DFT results

## amorphous InGaZnO4 quenched at 270 K/ps, In atom (bonded to 6 O; 3.19 Å from the defect) at interstitial H (charge +1; as a hydroxyl; nearest metals In at 2.6 Å, In at 2.7 Å, In at 2.8 Å, Ga at 2.8 Å and Zn at 2.9 Å)
DFT (r2SCAN) results
remark: not checked against measurements; a learned potential made the glass; includes a lasting rearrangement of the glass; without the cell's charged background, about 0.2 eV higher per unit of positive charge; with the core hole its sign may differ
initial-state In 1s core-level shift (CLS) from the mean In binding energy in the defect-free film: -0.27 eV
defect-induced initial-state shift in the In 1s binding energy of the same atom: -0.09 eV